Calculated properties

When Rb2TlPO4 (#44) is calculated with r²SCAN, the onset of strong absorption (10 per μm) is 4.501 eV, the reflectance at 589 nm is 8.353 %, the refractive index at 589 nm is 1.813, the extinction coefficient at 589 nm is 0.000, the refractive index at 193 nm is 2.008 and the extinction coefficient at 193 nm is 0.942. When Ti3In (#123) is calculated with HISS (remark: doubtful: the cell is unstable against strain in DFT), the shear modulus (Hill average) is 65.17 GPa, the Young's modulus (Hill average) is 166.9 GPa, the elastic constant C11 is 186.7 GPa, the elastic constant C12 is 94.58 GPa, the elastic constant C13 is 112.5 GPa and the elastic constant C33 is 138.2 GPa.